[r²SCAN] NiPd3O8 (P-3m1): bulk modulus B0 = 61 GPa
[r2SCANh] Mo4SiO8 (F-43m): average volume per atom = 10.7 Å3/atom
[HSE] LiBe5NOF12 (P1): calculated direct band gap = 4.64 eV
[GGA-PBEsol] Cr3TcB8(111) surface (Pm), spin polarization neglected: surface energy σ = 2.60 J m-2
[vdW-DF3-opt2] PaTe3 (P2_1/m): average volume per atom = 31.5 Å3/atom
[HSE] YTa3N6 (P2_1/m): calculated direct band gap = 1.30 eV
[r²SCAN] AgB3O5 (Pna21): mass density = 4.03 g/cm3, energy above the lowest-energy combination of other phases = 23 meV/atom, cohesive energy of the solid = 6.13 eV atom⁻¹
[r²SCAN] Sc2InAl5 (P4/mmm): average volume per atom = 17.9 Å3/atom